DFT results

Compound; Space group; Theory; Remark; ΔH_mix relative to Cu2HgGeS4 (I-42m) and Cu2HgGeTe4 (I-42m) [meV per atom]
Cu2HgGeTe3S; Cm; PBEsol; -; 17.68
Cu2HgGeTeS3; Cm; HSE12; doubtful: it includes the strain energy of another functional's geometry; 28.91